Calculations on a Te vacancy in AlGaBaTe₄ (space group #125) with r²SCAN+rVV10 with HSE06 band edges (remark: further charges may be stable) yield a transition level above valence band (+2/+1) of 0.61 eV, a transition level below conduction band (+2/+1) of 1.05 eV, a transition level above valence band (+1/0) of 0.79 eV and a transition level below conduction band (+1/0) of 0.87 eV.
With r²SCAN, we obtain for a neutral Se vacancy in Cr₄NiCuSe₈ (space group #216) (16e (0.87, 0.87, 0.87), Se-rich environment) a formation energy of 2.26 eV.
With HSE, we obtain for a Ca self-interstitial in Ca₅BaTe₆ (space group #12) (remark: further charges may be stable) a transition level above valence band (+2/+1) of 2.12 eV, a transition level below conduction band (+2/+1) of 0.14 eV, a transition level above valence band (+1/0) of 2.22 eV and a transition level below conduction band (+1/0) of 0.04 eV.
With HSE, we obtain for a Cl-for-S substitution in Rb₂GeS₃ (space group #12) (on the 4i (0.39, 0, 0.59) site) (remark: further charges may be stable) a transition level above valence band (+1/-1) of 2.24 eV and a transition level below conduction band (+1/-1) of 1.15 eV.
With r²SCAN, we obtain for bcc Au(110) (Au termination above Au) an outer atoms move out from slab middle (Au) of -0.03 Å.
With HSE, we obtain for a Li-for-Zn substitution in ZnCaSi₂O₆ clinopyroxene (remark: further charges may be stable) a transition level above valence band (0/-1) of 0.68 eV and a transition level below conduction band (0/-1) of 5.49 eV.
With r²SCAN+rVV10 with HSE06 band edges, we obtain for a Cd vacancy in Zn₂CdMgTe₄ (space group #121) a transition level above valence band (-1/-2) of 0.95 eV and a transition level below conduction band (-1/-2) of 1.29 eV.
With HSE, we obtain for a Mg-for-Pr substitution in NaPrSe₂O₈ (space group #2) (remark: 4f levels left out) a transition level above valence band (+1/-1) of 0.77 eV and a transition level below conduction band (+1/-1) of 5.01 eV.
With r²SCAN+rVV10, we obtain for a self-trapped hole in Y2MgSe4 (space group Fd-3m) (remark: no self-trapped carrier was found) a trapping energy of 0.00 eV.
With HSE, we obtain for a N-for-Se substitution in Sb₄P₆Se₁₈ (space group #14) (Wyckoff 4e, x = 0.13, y = 0.15, z = 0.06) (remark: further charges may be stable) a transition level above valence band (0/-1) of 0.18 eV and a transition level below conduction band (0/-1) of 1.89 eV.
With r²SCAN+rVV10 with HSE06 band edges, we obtain for a Dy-for-Y substitution in AgYBaTe₃ (space group #63) (growth conditions most conducive to defect formation) a formation energy with Fermi level at valence band top (charge 0) of 0.05 eV.
With r²SCAN, we obtain for Au₃CuSc₂(110) (space group #99) (Au3CuSc2 termination above Au3CuSc2) a work function of 4.16 eV.
With r²SCAN, we obtain for Mo₂PrTlO₈(112) (space group #126) (O termination above O and O) (remark: 4f levels left out) a filled surface states above valence top of 0.25 eV and a tensile surface stress averaged over directions of 1.1 N/m.
Calculations on a Br-for-S substitution in α-YSF (space group #129) with HSE yield a transition level above valence band (+1/0) of 2.26 eV and a transition level below conduction band (+1/0) of 0.02 eV.
With r²SCAN, we obtain for a dilute Nb solute in AuSc (space group #221) (remark: it replaces Sc; with a chemical potential of -0.8 eV for the replaced atom) a heat of solution from its element of 0.91 eV.
Calculations on L12 Rh₃Ti(110) (TiRh termination above 2 Rh) with r²SCAN yield a work function of 4.16 eV.
With r²SCAN, we obtain for Gd₂CuS₂O₁₄Te₂(011) (space group #2) (a half layer of O termination above O, a half layer of S, O, a half layer of O and Gd) a moment within spheres of topmost atoms (Gd) of 6.84 μB and a moment within spheres of topmost atoms (Cu) of 0.67 μB.
Calculations on a Mg-for-Hf substitution in monoclinic HfO₂ (space group #14) with r²SCAN yield a metastable transition level above valence band (0/-1) of 0.58 eV and a metastable transition level above valence band (-1/-2) of 0.37 eV.
With r²SCAN, we obtain for α-TeO₂(001) (space group #92) (O termination above Te, from the bulk band edges) an ionization energy of 6.19 eV.
Calculations on RhMgF₆(011̄2) (space group #148) (a half layer of F termination above 2 F and MgRh) with r²SCAN yield a moment within spheres of topmost atoms (Rh) of 0.56 μB.
With r²SCAN with HSE06 band edges, we obtain for a P-for-Si substitution in olivine-type Mg₂SiS₄ (growth conditions most conducive to defect formation) a formation energy with Fermi level at valence band top (charge +1) of -1.24 eV, a formation energy with Fermi level at valence band top (charge 0) of 1.68 eV, a formation energy with Fermi level at valence band top (charge -1) of 3.97 eV, a formation energy with Fermi level at valence band top (charge -2) of 7.81 eV and a formation energy with Fermi level at valence band top (charge -3) of 11.38 eV.
Calculations on a Zr vacancy in ZrCuKSe₃ (space group #63) (growth conditions most conducive to defect formation) with r²SCAN with HSE06 band edges yield a formation energy with Fermi level in mid gap of 0.64 eV.
With r²SCAN with HSE06 band edges, we obtain for an Al-for-Mg substitution in Zn₇MgO₈ (space group #8) (growth conditions most conducive to defect formation) a formation energy with Fermi level in mid gap of -1.11 eV.
With r²SCAN with HSE06 band edges, we obtain for a K-for-Ba substitution in ZnBaO₂ (space group #152) (growth conditions most conducive to defect formation) (remark: further charges may be stable) a formation energy with Fermi level at valence band top (charge +1) of 2.07 eV, a formation energy with Fermi level at valence band top (charge 0) of 1.21 eV and a formation energy with Fermi level at valence band top (charge -1) of 1.84 eV.
With r²SCAN, we obtain for a dilute Co solute in Er (space group #194) (remark: it replaces Er; 4f moments left out) a heat of solution from its element of 1.56 eV, a heat of solution at saturation of 1.94 eV, a change of volume of -20.4 Å³ per solute atom and a solute moment of -1.8 μB.
With r²SCAN, we obtain for a random alloy of La3Ir0.75Nb0.25O7 (space group Cmcm) a mixing energy of -1.9 meV/atom, an interaction parameter of -0.112 eV per shared site, a net spin moment of 0.00 μB/atom, a density of 7.15 g/cm³ and a volume above Vegard's law of 0.5 %.
Calculations on InHgPSe(112̄0) (space group #160) (InHgPSe termination above InHgPSe) with r²SCAN+rVV10 yield a tensile surface stress averaged over directions of 0.6 N/m.
Calculations on a random alloy of AlNbₓTa₁₋ₓO₄ (x = 0.9) (space group #12) with r²SCAN yield a mixing energy of 0.1 meV/atom, an interaction parameter of 0.006 eV per shared site, a density of 4.54 g/cm³ and a volume above Vegard's law of 0.0 %.
With HSE, we obtain for a Cr-for-Ga substitution in Rh2O3(II)-type Ga₂O₃ a transition level above valence band (+3/+2) of 0.11 eV, a transition level below conduction band (+3/+2) of 4.19 eV, a transition level above valence band (+2/+1) of 0.69 eV, a transition level below conduction band (+2/+1) of 3.61 eV, a transition level above valence band (+1/0) of 1.46 eV and a transition level below conduction band (+1/0) of 2.84 eV.
Calculations on a Sr-for-Au substitution in Au₃K₃Sb₂ (space group #166) (growth conditions most conducive to defect formation) with r²SCAN+rVV10 with HSE06 band edges (remark: further charges may be stable) yield a formation energy with Fermi level at valence band top (charge +1) of 1.22 eV and a formation energy with Fermi level at valence band top (charge 0) of 2.60 eV.
With r²SCAN+rVV10, we obtain for Ru₂K₄OCl₁₀(103) (space group #139) (a half layer of KO termination above 2 Cl, from the bulk band edges) an ionization energy of 5.79 eV.
With r²SCAN+rVV10, we obtain for Cd₃HgTe₄(210) (space group #215) (Hg (out of HgCd) termination above a half layer of Te, a half layer of Cd and 2 Te, from the bulk band edges) an electron affinity of 4.46 eV.